At the PBE level, a neutral Ca vacancy in rock-salt CaTe in Fm-3m (32-atom cell, Te-rich) shows a formation energy of 1.9 eV.
According to PBEsol, neutral antisite titanium on the hafnium sublattice in ordered Hf₀.₅Ti₀.₅O₂ in Pc (24-atom cell, from the pure elements) (remark: doubtful) has a formation energy of 2.1 eV.
According to PET-OMAD-S (machine-learned potential), the neutral tungsten vacancy in VWN₂ in Imm2 (32-atom cell, from the pure elements) has a formation energy of 0.1 eV.
According to PBEsol, the neutral magnesium vacancy (site 1 of 2) in ordered MgGe₀.₅Si₀.₅O₃ in R3 (40-atom cell, from the pure elements) has a formation energy of 8.7 eV.
According to r2SCAN, a neutral O vacancy (site 1 of 2) in Cu4O3 in I41/amd (28-atom cell, Cu-rich) (remark: doubtful: it includes the strain energy of another functional's geometry) has a formation energy of 1.4 eV.
At the PBE level, the neutral germanium vacancy (next to 2 Ge and 2 Sn) in SnSi₂Ge₃ in Imm2 (30-atom cell, from the pure elements) shows a formation energy of 1.5 eV.
According to PBE, the neutral aluminum vacancy in AlBN₂ in P4̄m2 (32-atom cell, from the pure elements) has a formation energy of 6.5 eV.
At the LDA level, the neutral molybdenum vacancy in TaMoS₂Se₂ in P3m1 (24-atom cell, from the pure elements) (remark: doubtful: it includes the strain energy of another functional's geometry) shows a formation energy of 5.7 eV.
At the PBE+D3(BJ) level, neutral lithium at an interstitial site in ordered Ga₀.₅Al₁.₅O₃ in R3 (40-atom cell, from the pure elements) (remark: doubtful: it includes the strain energy of another functional's geometry) shows a formation energy of 2.0 eV.
According to PBE+D3(BJ), the neutral selenium vacancy (next to 2 Mo and 1 Ta) in TaWMo₂Se₈ in Pmm2 (24-atom cell, from the pure elements) has a formation energy of 2.9 eV.
At the r2SCAN level, a neutral S vacancy (site 2 of 5) in a sheet of Ti3S5Se (27-atom cell, from the pure elements) shows a formation energy of 2.2 eV.
At the LDA level, neutral boron at an interstitial site in TiMoN₂ in P3̄m1 (36-atom cell, from the pure elements) (remark: doubtful: it includes the strain energy of another functional's geometry) shows a formation energy of 2.0 eV.
At the LDA level, a neutral Ti vacancy (next to 2 C and 4 N) in Ti5CN4 in C2/m (30-atom cell, from the pure elements) (remark: doubtful: it includes the strain energy of another functional's geometry) shows a formation energy of 5.3 eV.
At the r2SCAN+D3(BJ) level, the neutral molybdenum vacancy (site 1 of 2) in ordered TaMoS₀.₅Se₃.₅ in P3m1 (36-atom cell, from the pure elements) shows a formation energy of 5.7 eV.
At the MACE-MPA-0 (machine-learned potential) level, the neutral zirconium vacancy in Zr₃O in P6₃22 (24-atom cell, Zr-rich) shows a formation energy of 2.4 eV.
According to PBE, the neutral boron vacancy in cristobalite-like boron phosphate (48-atom cell, from the pure elements) has a formation energy of 11.2 eV.